First-principles data

AcNaPb₂S₄ in I4̄m2 by r²SCAN -> volume per atom 26.8 Å³/atom
Zr3Ti3GeSi2 in P-62m by r²SCAN -> volume per atom 17.8 Å³/atom
AgI₂In₄LiSe₆ in P1 by PBEsol -> volume per atom 29.8 Å³/atom
C₂GaGeSc₄ in P6̄m2 by r²SCAN -> volume per atom 17.0 Å³/atom